{"compound": "cubic Laves phase lanthanum dialuminide", "space_group": "Fd-3m", "system": "element: Al", "method": "DFT-r2SCAN", "electric field gradient V_zz at the Al site [10²¹ V/m²]": 1.49, "asymmetry parameter of the electric field gradient at the aluminum site": 0.00, "NQCC of ²⁷Al [MHz]": 5.29, "highest zero-field quadrupole transition frequency of aluminum-27 [MHz]": 1.59}